monoclinic ordered W0.5Mo0.5Pt (Pm, monoclinic)
functional: PET-MAD-S 1.6 (machine-learned potential)
K_0: 273 GPa